Simulation summary

ZrPtAg2 (space group Cmcm) / HISS / density of states within about 0.2 eV of the Fermi energy: 0.412 states/eV per atom
BaMgZn (space group P4/nmm), using the BaMgAu cell parameters / HSE06 / computed energy gap: 0.00 eV
D022 titanium trialuminide / HSE06 / atomic volume: 15.7 Å3/atom
In2Al5P3Sb4 (space group R3m) / SevenNet-0 (machine-learned potential) / C44: 15.65 GPa / Hill-averaged Poisson ratio: 0.335 / hardness (Vickers, empirical estimate): 2.938 GPa / longitudinal sound speed in the polycrystalline material: 4.390 km/s / isotropic aggregate VS: 2.188 km/s / elastic Debye temperature θD: 241.9 K
TeS (space group P1), ε_biax = -3% in the (001) plane, all other strains zero / optPBE-vdW / computed direct gap Eg,dir: 0.979 eV
Mn5Si (space group Cmmm), under an applied pressure of 8 GPa / PET-OMat-S (machine-learned potential) / min. optical phonon freq. at Γ (imag. as negative): 157.9 1/cm
VSe2 (vanadium(IV) selenide) (space group R3m), under an applied pressure of 3 GPa / r²SCAN+D3(BJ) / net magnetic moment μ: 0.33 μB/atom
GaS (gallium monosulfide) (space group Pnnm), -1% strain applied along the [100] axis / r2SCAN (remark: without LO-TO splitting) / highest optical phonon frequency at Γ: 400 1/cm [observed: unstrained GaS (β, P63/mmc): highest zone-centre phonon = 357.6 cm⁻¹ (298 K, A1g mode, Raman)]
Cd2PdPtH8 (space group C2/m), using the Ca2PdPtH8 cell parameters / HSE12+SOC / computed energy gap: 2.43 eV
CaCu (space group Cmcm) / HSE06 / density of states within about 0.2 eV of the Fermi energy: 0.446 states/eV per atom / average Fermi velocity: 6.199 10⁵ m/s
Sc2Zr2CoNiZn2 (space group I4mm), under an applied pressure of 4 GPa / PBEsol (remark: without LO-TO splitting) / highest optical phonon frequency at Γ: 271 1/cm
Y3GaSe2 (space group C2/m) / PBEsol / atomic volume: 23.6 Å3/atom